First-principles data

Crystal	System	Theory	Remark	σ_ion (total, electron impact, 70 eV) [Å²]	σ_ion (total, electron impact, 100 eV) [Å²]	σ_ion (total, electron impact, 200 eV) [Å²]	σ_ion (total, electron impact, 500 eV) [Å²]	σ_ion (total, electron impact, 1000 eV) [Å²]
gaseous VCl3(NEt2)	name: trichloro(diethylamido)vanadium	binary-encounter-Bethe (BEB) theory on Hartree-Fock orbitals with an ωB97M-V threshold	not checked against measurements; its ionization threshold is unsure	23.4	23.0	18.5	10.9	6.64
gaseous Ti(NMe2)3(OSiH3)	name: tris(dimethylamido)(siloxo)titanium	binary-encounter-Bethe (BEB) theory on G0W0 levels//ωB97X-D3(BJ)	not checked against measurements	36.4	35.4	28.1	16.5	9.99
gaseous RuBr3	name: ruthenium tribromide	binary-encounter-Bethe (BEB) theory on G0W0 levels//ωB97X-D3(BJ)	not checked against measurements	18.1	17.2	13.2	7.54	4.52
gaseous Hf(OMe)4(py)	name: tetramethoxo(pyridine)hafnium	binary-encounter-Bethe (BEB) theory on Hartree-Fock orbitals with an ωB97M-V threshold	not checked against measurements	33.5	33.3	27.3	16.4	10.1
gaseous HfF2Cl	name: chlorodifluorohafnium	binary-encounter-Bethe (BEB) theory on G0W0 levels//ωB97X-D3(BJ)	not checked against measurements	9.65	9.66	8.07	4.97	3.08
gaseous Sn(O)H	name: hydridooxotin	binary-encounter-Bethe (BEB) theory on G0W0 levels//ωB97X-D3(BJ)	not checked against measurements	6.29	5.97	4.61	2.66	1.60
gaseous Hthd	name: 2,2,6,6-tetramethyl-3,5-heptanedione (enol)	binary-encounter-Bethe (BEB) theory on G0W0 levels//ωB97X-D3(BJ)	not checked against measurements	32.7	32.1	25.7	15.2	9.23
gaseous Ru(O)H2	name: dihydridooxoruthenium	binary-encounter-Bethe (BEB) theory on G0W0 levels//ωB97X-D3(BJ)	not checked against measurements	8.35	8.26	6.82	4.15	2.56
gaseous SnFBr2	name: dibromofluorotin	binary-encounter-Bethe (BEB) theory on G0W0 levels//ωB97X-D3(BJ)	not checked against measurements	12.9	12.2	9.43	5.42	3.26
gaseous FeF(CO)4	name: tetracarbonylfluoroiron	binary-encounter-Bethe (BEB) theory on G0W0 levels//ωB97X-D3(BJ)	not checked against measurements	16.1	16.9	15.1	9.79	6.20
gaseous GaH2(hmds)	name: (bis(trimethylsilyl)amido)dihydridogallium	binary-encounter-Bethe (BEB) theory on G0W0 levels//ωB97X-D3(BJ)	not checked against measurements	32.2	31.0	24.2	14.2	8.63
gaseous PtBr(CO)	name: bromo(carbonyl)platinum	binary-encounter-Bethe (BEB) theory on G0W0 levels//ωB97X-D3(BJ)	not checked against measurements	13.8	13.4	10.7	6.35	3.87
gaseous SeCl(NCO)	name: chloro(isocyanato)selenium	binary-encounter-Bethe (BEB) theory on G0W0 levels//ωB97X-D3(BJ)	not checked against measurements	11.7	11.4	9.14	5.39	3.27
gaseous CaI2	name: calcium diiodide	binary-encounter-Bethe (BEB) theory on G0W0 levels//ωB97X-D3(BJ)	not checked against measurements	14.8	13.2	9.26	4.94	2.88
gaseous Co(SiCl3)(CO)3	name: tricarbonyl(trichlorosilyl)cobalt	binary-encounter-Bethe (BEB) theory on G0W0 levels//ωB97X-D3(BJ)	not checked against measurements	24.6	24.7	20.7	12.8	7.95